When a free-standing (011) slab of polar orthorhombic (Pca21) Hf0.5Zr0.5O2 with 8 cation layers (P along c, Hf and Zr ordered on alternate planes, 3 NH substituted for as many O per 37 Å² on each face) is calculated with HSE06 on r²SCAN+rVV10 geometries (remark: not checked against measurements; it may have no barrier to the lower form; sensitive to the arrangement of H; only metastable; the k-mesh can miss a band edge), the electron affinity from the bulk CBM at the positive polar surface is -0.12 eV and the electron affinity E_vac − EC (bulk EC, surface with negative bound polarization charge) is 0.71 eV.

When a freestanding (010)-oriented monoclinic HfO2 (P21/c) thin film with a thickness of 6 cation layers (1 O replaced by 2 F apiece on each surface per 26 Å² cell) is calculated with r²SCAN+rVV10 (remark: not checked against measurements; the k-mesh can miss a band edge), the E_vac − E_CBM(bulk) averaged over both faces is 3.76 eV.

When a freestanding (-111)-oriented monoclinic ZrO2 (P21/c) thin film with a thickness of 2 cation layers (no adsorbates) is calculated with r²SCAN+rVV10 (remark: not checked against measurements; the k-mesh can miss a band edge), the E_vac − E_CBM(bulk) averaged over both faces is 2.82 eV.